[DFT-r2SCAN] tetragonal AuAgY in I4mm: plasma frequency = 4.70 eV, √⟨v_F²⟩ = 7.04 ×10⁵ m/s, ρ0 × λ = 16.5 ×10⁻¹⁶ Ω m², smallest intraband plasma frequency = 4.66 eV, largest principal value of ωp = 4.71 eV, ρλ product along the best axis = 15.7 ×10⁻¹⁶ Ω m²
[DFT-HSE06] CuMnAsS4 in Imma: theoretical electronic band gap = 0.00 eV
[DFT-r2SCAN] Ir2SnSi2 in I4/mmm: V/N = 16.4 A^3/atom
[DFT-r2SCAN] orthorhombic K2SbO6P in Pnma: Sb-site Vzz = -12.6 ×10²¹ V/m², antimony electric field gradient (EFG) asymmetry parameter = 0.83, modulus of the antimony nuclear quadrupole coupling e²Qq/h = 165 MHz, highest nuclear quadrupole resonance frequency of antimony = 44.9 MHz, P-site Vzz = -5.71 ×10²¹ V/m², phosphorus electric field gradient (EFG) asymmetry parameter = 0.76
[r2SCAN shifted to the HSE06 gap] monoclinic In2S3 in P2_1/m: static refractive index n(0) = 2.41, ion-clamped dielectric constant = 5.82, refractive index at 589 nm = 2.58, zero-frequency electronic birefringence Δn(0) = 0.135, 589 nm birefringence = 0.170, lowest photon energy with direct absorption coefficient α_dir ≥ 1 μm⁻¹ = 2.58 eV; vs lab value: In2S3 (I41/amd): electronic permittivity = 6.5; In2S3 (γ, P-3m1): refractive index = 3.06 (300 K, As-doped)
[r2SCAN+rVV10] trigonal InSb2Se3 in P-3m1: Re(ε) at 633 nm = 13, imaginary part of the dielectric constant at a wavelength of 633 nm = 17
[DFT-r2SCAN] orthorhombic Fe11MoY in Imm2: average Bader volume per Y atom = 14.2 Å³, average Bader volume per Mo atom = 15.9 Å³, average Bader volume per Fe atom = 13.1 Å³
[r2SCAN+rVV10] monoclinic RhMnTe4 in P2/m: Mn-site Vzz = 1.37 ×10²¹ V/m², manganese electric field gradient (EFG) asymmetry parameter = 0.19, modulus of the manganese nuclear quadrupole coupling e²Qq/h = 11.0 MHz, highest nuclear quadrupole resonance frequency of manganese = 3.27 MHz, Rh-site Vzz = 2.43 ×10²¹ V/m², rhodium electric field gradient (EFG) asymmetry parameter = 0.27